Simulation summary

formula & symmetry & system & experiment & method & result \\
\hline
thortveitite-type indium disilicate (110) surface & - & 10.5 Å film & - & DFT-PBE & calculated lowest direct band-gap energy E_dir 2.246 eV \\
cesium chloride (110) surface & Pm3̄m & 14.0 Å film & bulk CsCl (Pm-3m): band gap 8.3 eV & DFT-PBE & calculated lowest direct band-gap energy E_dir 4.559 eV \\
Hf₂ZrTiO₈ & I4̄ & neutral Ti_Hf center (4-fold site), 24-atom cell & - & DFT-PBE & average outward displacement of the defect's nearest neighbors -0.162 Å; maximum atomic displacement in the host lattice 0.250 Å \\
InGa₃As₂Sb₂ (112̄0) surface & P3m1 & 10.7 Å film & - & DFT-HSE06 & ionization energy 5.0 eV \\